Simulation summary

formula & symmetry & method & result \\
\hline
CuHgSeCl & Pbam & r2SCAN & per-atom electron population of the occupied Cl(3p) states 5.7; occupied Cl 3p band centre relative to the VBM -3.52 eV \\
PbIn2CrF8 & P-1 & r2SCAN+U & ΔEf -2.5 eV/atom \\
LaYSbO2 & I4mm & r2SCAN & real part of the dielectric function at 633 nm 1.6; imaginary part of the dielectric constant at a wavelength of 633 nm 0.57 \\
Hf2FePdSb2 & I-42d & r2SCAN & E above hull 0.0 meV per atom; cohesive energy per atom 5.06 eV/atom; calculated density 10.71 g cm⁻³; formation energy with SOC -0.625 eV/atom \\